Simulation summary

low-density amorphous structure of InGaZnO4 at 4.75 grams per cubic centimetre, O atom (bonded to 2 In, 1 Ga and 1 Zn; 2.52 Å from the defect) at an O vacancy holding two H (charge 0; as two H on metals; the missing O was bonded to 2 In and 1 Ga; nearest metals Ga at 1.7 Å, In at 2.0 Å, In at 2.4 Å, Ga at 3.3 Å and Zn at 3.8 Å) by DFT-r2SCAN (remark: not checked against measurements; a learned potential made the glass; with the core hole its sign may differ) -> initial-state O 1s binding-energy shift (relative to its element's mean in the defect-free film) 0.30 eV, initial-state O 1s binding-energy shift (relative to the same atom without the defect) 0.19 eV